DFT results

With HSE06-D3(BJ)//r2SCAN+rVV10, we obtain for the reaction SbCl3(g) → SbCl2* + Cl* (dissociative adsorption; SbCl2 goes to the Ge rest atom and Cl to the Ge adatom) at an adatom and the nearest rest atom (bare Ge and bare Ge) on clean Ge(111)-2×2 with adatoms (1.66 nm² cell) (remark: not checked against measurements) an adsorption energy before reaction (negative if bound) of -1.05 eV and a reaction energy (from the separated reactants to the product) of -2.04 eV.
With r2SCAN+rVV10, we obtain for the etch step (*O)SiF3 + FNO(g) → *ONO + SiF4(g) (FNO breaking the last Si-O back bond; once the site has reacted with 1 HF) on α-quartz SiO2(0001) with 9.7 geminal silanols per nm² (1.44 nm² cell) (remark: not checked against measurements) an adsorption energy before reaction (negative if bound) of -0.30 eV, a reaction energy (from the separated reactants to the separated products) of 0.36 eV, a reaction energy (from the separated reactants to the separated products, at the best site found) of 0.15 eV and a reaction energy (from the separated reactants to the adsorbed products, before desorption) of -0.13 eV.
Calculations on the etch step (*Si)2(*SiH)SiH + H2O2(g) → (*Si)(*SiH)SiH(OH) + *Si(OH) (H2O2 breaking the Si-Si back bond; doped with P; P in place of a subsurface Si, two bonds from the site) on Si(100)-(2×1):H with one H per dimer atom (1.18 nm² slab model) with rev-vdW-DF2//r2SCAN+rVV10 (remark: not checked against measurements; a state is metallic, and so sensitive to the k-mesh) yield an adsorption energy before reaction (negative if bound) of -0.30 eV.
With HSE06-D3(BJ)//r2SCAN+rVV10, we obtain for the reaction O-H* + Al(iPr)3 → O-Al(iPr)2* + C3H8 (first ligand exchange) on α-Al$_{2}$O$_{3}$(0001) bearing 15.3 bridging OH per nm² (hydroxylated) (lateral cell size 1.37 nm²) (remark: not checked against measurements) an adsorption energy before reaction (negative if bound) of -1.72 eV, a reaction energy (from the separated reactants to the separated products) of -2.89 eV, a reaction energy (from the separated reactants to the separated products, at the best site found) of -3.06 eV, a reaction energy (from the separated reactants to the adsorbed products, before desorption) of -3.34 eV and a desorption energy of the gaseous product of 0.45 eV.
With HSE06-D3(BJ)//r2SCAN+rVV10 with a ωB97M-V cluster correction, we obtain for the etch step (*N)SiF3 + HF(g) → *NH + SiF4(g) (HF breaking the last Si-N back bond; once the site has reacted with 2 HF) on F/NH-terminated β-Si$_{3}$N$_{4}$(0001) (6.0 F/nm², 6.0 NH/nm²) (1.50 nm² slab model) (remark: not checked against measurements) an adsorption energy before reaction (negative if bound) of -0.31 eV, a reaction energy (from the separated reactants to the separated products) of -0.75 eV, a reaction energy (from the separated reactants to the adsorbed products, before desorption) of -1.01 eV and a desorption energy of the gaseous product of 0.26 eV.
With RPBE//r2SCAN+rVV10, we obtain for the reaction B(C2H5)3(g) → B(C2H5)2* + C2H5* (dissociative adsorption; B(C2H5)2 goes to the Ga adatom and C2H5 to the Ga rest atom) at an adatom and the nearest rest atom (bare Ga and bare Ga) on clean GaN(0001)-(2×2) surface with Ga adatoms (lateral cell area of 1.05 nm²) (remark: not checked against measurements) an adsorption energy before reaction (negative if bound) of 0.82 eV and a reaction energy (from the separated reactants to the product) of 1.15 eV.
With r2SCAN+rVV10, we obtain for the ligand transfer F* + In(CH3)3 → CH3* + InF(CH3)2, which hands CH3 to a top Hf atom (originally bonded to 5 F and 3 O) on fluorinated ($\bar{1}$11) surface of monoclinic HfO$_{2}$ with 18.3 F atoms per nm² (A = 1.31 nm² per surface cell) (remark: not checked against measurements; the starting site has a lower form; the surface is metastable, as it has a lower form) an adsorption energy before reaction (negative if bound) of -0.64 eV, a reaction energy (from the separated reactants to the separated products) of 1.02 eV, a reaction energy (from the separated reactants to the adsorbed products, before desorption) of -0.97 eV and a desorption energy of the gaseous product of 1.99 eV.
Calculations on the reaction AsH2C(CH3)3(g) → AsHC(CH3)3* + H* (dissociative adsorption; AsHC(CH3)3 goes to the Ga atom and H to the As atom) at two bonded surface atoms (bare Ga and bare As) on clean GaAs(110) (1.35 nm² cell) with r2SCAN+rVV10 (remark: not checked against measurements) yield an adsorption energy before reaction (negative if bound) of -1.02 eV and a reaction energy (from the separated reactants to the product) of -0.81 eV.
Calculations on the reaction O-H* + SiH2Cl2 → O-SiH2Cl* + HCl (first ligand exchange) on hydroxylated ZrO$_{2}$ (monoclinic) ($\bar{1}$11), 4.5 bridging OH/nm^2 (lateral cell area of 1.33 nm²) with r2SCAN+rVV10 (remark: not checked against measurements) yield an adsorption energy before reaction (negative if bound) of -1.85 eV and a reaction energy (from the separated reactants to the separated products) of -1.02 eV.